Compound & Symmetry & System & Functional & Remark & Binding energy to the step (from its best terrace site to its best step site, positive if it gathers at steps) [eV] & Change in the step energy per length (on moving the C from the terrace to the step) [meV/Å] & Log10 of the ratio of its best step site's occupancy to its best terrace site's (dilute Boltzmann estimate at 25 °C) & Log10 of the ratio of its best step site's occupancy to its best terrace site's (dilute Boltzmann estimate at 200 °C) & Log10 of the ratio of its best step site's occupancy to its best terrace site's (dilute Boltzmann estimate at 400 °C) \\
\hline
Ir & Fm$\bar{3}$m & adsorbed atomic C on the (111) surface, unreconstructed, with the B step (close-packed, with a triangular microfacet), on the vicinal (332) surface with terraces 12.5 Å wide, one C per 8.1 Å of step & RPBE on rescaled PBEsol geometries & the same calculation in r2SCAN+rVV10 missed its lab check & 0.07 & -8 & 1.2 & 0.7 & 0.5 \\